Q: What does PET-OMat-S (machine-learned potential) give for Li on the Zn site in B1 Mg2 N3 Zn1 in P6_3/mmc (1 of 6 replaced)?
A: The substitutional energy is 0.25 eV.

Q: What does r2SCAN+rVV10 give for Fe on the Co site (next to 8 Co and 4 Rh) in Co5 Rh4 in I4/mmm (1 of 15 replaced)?
A: The substitutional energy is -0.13 eV.

Q: What does r2SCAN+SOC give for Cu on the Ir site in D019 WIr3 (1 of 18 replaced) (remark: doubtful: it includes the strain energy of another functional's geometry)?
A: The substitutional energy is 1.03 eV.

Task: estimate the DFT (PBEsol) result for P on the S site (site 3 of 3) in Cd6 S5 Se1 in P2/m (1 of 10 replaced).
Answer: substitutional energy 1.95 eV

Task: estimate the r2SCAN meta-GGA result for La on the Sr site in Al6 Sr1 Zn2 in P4/mmm (1 of 4 replaced).
Answer: substitutional energy -0.64 eV

Task: estimate the OFR2 result for Ti on the Y site in Fe1 Si1 Y1 in P4/nmm (1 of 8 replaced) (remark: doubtful: it includes the strain energy of another functional's geometry).
Answer: substitutional energy 0.35 eV

Task: estimate the PET-OMAD-S (machine-learned potential) result for Ca on the La site in Au1 La2 Rh3 Sb4 in C222 (1 of 6 replaced).
Answer: substitutional energy 0.88 eV

Task: estimate the PET-OMat-S (machine-learned potential) result for In on the Mg site in Au2 Ca1 Mg2 in I4/mmm (1 of 10 replaced).
Answer: substitutional energy 0.20 eV

Task: estimate the SevenNet-0 (machine-learned potential) result for Ir on the P site in Ag3 P1 S4 in Pmn2_1 (1 of 4 replaced).
Answer: substitutional energy 1.22 eV

Task: estimate the r2SCAN meta-GGA result for Cu on the Zn site in O6 Ra2 Te1 Zn1 in Fm-3m (1 of 4 replaced).
Answer: substitutional energy 2.44 eV

Q: What does HSE06 hybrid DFT give for Re on the Bi site in anti-ThCr2Si2-type La2BiO2 (1 of 5 replaced)?
A: The substitutional energy is 5.26 eV.

Q: What does r2SCAN+D3(BJ)-ATM+SOC give for Bi on the Ca site in infinite-layer CaCuO2 (1 of 8 replaced)?
A: The substitutional energy is 5.05 eV.

Task: estimate the DFT (PBEsol) result for Zn on the In site in In1 Ti2 in I4/mmm (1 of 9 replaced).
Answer: substitutional energy 0.26 eV

Q: What does HSE06 hybrid DFT give for Ag on the Mg site (next to 1 Bi, 1 In and 10 Mg) in Bi1 In1 Mg14 in P-6m2 (1 of 42 replaced)?
A: The substitutional energy is -0.28 eV.

Q: What does r2SCAN meta-GGA give for H on the N site in C1 Cr1 N1 Nb1 in P4/mmm (1 of 8 replaced)?
A: The substitutional energy is 1.52 eV.

Task: estimate the r2SCAN+SOC result for Ge on the In site in Ba1 Cu3 In1 S4 in Ama2 (1 of 4 replaced) (remark: doubtful: it includes the strain energy of another functional's geometry).
Answer: substitutional energy 1.78 eV